Calculated properties

We ran HSE06 on the (110) face of Co3PtNi2 intermetallic [C2/m] (9.7 Å slab) and found that its net moment is 1.37 μB/atom.
We ran MS1 on CsMnBr3 [P63/mmc] (remark: not the ground state) and found that its net moment is 1.00 μB/atom.
When HfCoNiIn [F-43m] is calculated with PBEsol, the net moment is 0.07 μB/atom.
We ran PBEsol on the (110) face of ScIrCoGa intermetallic [F-43m] (10.7 Å slab) and found that its net moment is 0.07 μB/atom.
We ran r2SCAN on the (11-20) face of chromium indium chloride (Cr2InCl6) [P-31m] (9.3 Å slab) and found that its net moment is 0.78 μB/atom.
We ran HSE06 on the (001) orthorhombic perovskite scandium chromite surface (10.0 Å slab) (remark: not the ground state) and found that its net moment is 0.60 μB/atom.
We ran HISS on the (110) face of strontium vanadium oxide (SrV3O8) [C2/m] (9.3 Å slab) and found that its net moment is 0.08 μB/atom.
When the (001) face of YCo2In intermetallic [Pmma] (7.1 Å slab) is calculated with r2SCAN, the net moment is 0.78 μB/atom.
When C8CoCuN12 [Cmmm] is calculated with LDA+U (remark: not the ground state; doubtful), the net moment is 0.18 μB/atom.
When the (11-20) face of Co2AgCu intermetallic [R3m] (6.5 Å slab) is calculated with HSE06, the net moment is 1.00 μB/atom.
When perovskite O3RbU is calculated with PBE0, the net moment is 0.20 μB/atom.
We ran SOGGA on lithium magnesium cobalt nitride (Li2MgCoN2) [R3m] (remark: not the ground state) and found that its net moment is 0.36 μB/atom.
When the (11-20) surface of Rb2RhF6 [P-3m1] (8.8 Å film) is calculated with WC, the net moment is 0.11 μB/atom.
When MoCo3Ge4 [R3] is calculated with r2SCAN, the net moment is 0.37 μB/atom.
We ran r2SCAN on BaIrO4PtS2 [C2] and found that its net moment is 0.33 μB/atom.
When the (101) face of RhCo2 intermetallic [P4/nmm] (10.0 Å slab) is calculated with HSE06, the net moment is 1.68 μB/atom.